Calculated properties

Crystal  Symmetry  Case  Theory  Volume [Å³ per atom]
NaB6C  Amm2, No. 38  +3% biaxial strain in the (001) plane  DFT (PBEsol)  8